1. CoSi$_2$ [Fm$\bar{3}$m], random substitution of silicon by tin, 9% of Si sites, equivalent to 5.8 per 100 total lattice sites: DFT-PBEsol typical nearest-neighbor distance d(Sn–Sn) 3.74 Å, typical separation of Sn from its nearest Co neighbour 2.43 Å, typical separation of Sn from its nearest Si neighbour 2.72 Å, typical nearest-neighbor distance d(Co–Co) 3.68 Å, typical separation of Co from its nearest Si neighbour 2.27 Å, typical nearest-neighbor distance d(Si–Si) 2.62 Å